Computed values

## BaSrCu2Ga2 (P-3m1)
hybrid DFT (HSE06) results
remark: without LO-TO splitting
maximum zone-center phonon frequency (no LO-TO splitting): 168 cm-1